Computed values

HSE03 gives Pb3HgTe4 (space group Pm, no. 6) a computed energy gap of 0.75 eV.